Ga vacancy (V_Ga) near the heterojunction of pseudomorphic Al0.25Ga0.75N with GaN(0001), 3.5 Å into the Al0.25Ga0.75N from interface 2, the N face, (000-1), of GaN against Al0.25Ga0.75N, at a site bonded to 4 N by DFT (r2SCAN) (remark: one site in one model; one charge is only metastable; a broken-symmetry spin state; the same calculation in HSE06 missed its lab check) => defect transition level (+1/0) above EV of GaN -0.05 eV
V_O–H complex near the SiO2/polar GaN interface, 1.2 Å into the amorphous SiO2 from interface 1, the Ga face, (0001), of GaN against SiO2 by TASK (remark: one site in one model; a metastable level in HSE06; includes a wider rearrangement of the stack; the same calculation in HSE06 missed its lab check) => defect transition level (+1/0) above EV of GaN 2.62 eV, defect transition level (0/-1) above EV of GaN 1.99 eV